Simulation summary

Crystal & Space group & Case & Functional & Calculated VBM–CBM gap [eV] & expt. \\
\hline
zinc-blende BeSe & F-43m & +1.5% shear strain between [001] and [110] & DFT (r2SCAN) & 3.1 & unstrained BeSe (F-43m): band gap 4.2 eV \\
ZnPd3Cu4 & Im-3m & - & DFT (r2SCAN) & 0.0 & - \\
AgZnGaS$_3$ & Cm, monoclinic & - & hybrid DFT (HSE06) & 1.9 & - \\
Y$_3$LuO$_6$ & P3m1, trigonal & - & DD-RSH-CAM & 7.2 & - \\